| formula | system | theory | remark | reaction energy to form it from the gases CH<sub>4</sub>, H<sub>2</sub>O and H<sub>2</sub> [eV] | change in adsorption energy relative to the clean surface (positive = weaker binding) [eV] |
|---|---|---|---|---|---|
| CH<sub>2</sub>OH on CH<sub>3</sub>/Ru(0001) at a precoverage of 5.9 CH<sub>3</sub>/nm² | 1.02 nm² surface supercell | RPBE//rev-vdW-DF2 | the same calculation in rev-vdW-DF2 missed its lab check on clean surfaces | 1.95 | 0.24 |